Simulation summary

AlRbCs₂F₆ (Fm-3m) | r2SCAN meta-GGA (remark: without LO-TO splitting) | highest-frequency Γ mode without LO–TO splitting: 560 1/cm
NiRb₂P₂ (Cmcm) | r2SCAN+rVV10 (remark: without LO-TO splitting) | highest-frequency Γ mode without LO–TO splitting: 504 1/cm
TiK₂OF₄ (P4mm) | HSE06 hybrid DFT (remark: without LO-TO splitting) | highest-frequency Γ mode without LO–TO splitting: 663 1/cm
PdSeO₃ (C2/m) | r2SCAN+rVV10 (remark: without LO-TO splitting) | highest-frequency Γ mode without LO–TO splitting: 810 1/cm
trirutile Ta₂ZnO₆ | r2SCAN meta-GGA (remark: without LO-TO splitting) | highest-frequency Γ mode without LO–TO splitting: 890 1/cm
RaB2C2 (I4/mcm) | r2SCAN meta-GGA (remark: without LO-TO splitting) | highest-frequency Γ mode without LO–TO splitting: 1207 1/cm
Sn₂KSbTe₄ (R-3m) | r2SCAN+rVV10 (remark: without LO-TO splitting) | highest-frequency Γ mode without LO–TO splitting: 158 1/cm
W₂Tl₂O₇ (Amm2) | r2SCAN+rVV10 (remark: without LO-TO splitting) | highest-frequency Γ mode without LO–TO splitting: 924 1/cm
RaLiF₃ (Pm-3m) | r2SCAN+rVV10 (remark: without LO-TO splitting) | highest-frequency Γ mode without LO–TO splitting: 349 1/cm
KCuCdS2 (I-4m2) | r2SCAN meta-GGA (remark: without LO-TO splitting) | highest-frequency Γ mode without LO–TO splitting: 272 1/cm
PdSiSe3 (C2/m) | r2SCAN+rVV10 (remark: without LO-TO splitting) | highest-frequency Γ mode without LO–TO splitting: 463 1/cm
BiLaBaSeS₃ (Pnma) | r2SCAN meta-GGA (remark: without LO-TO splitting) | highest-frequency Γ mode without LO–TO splitting: 287 1/cm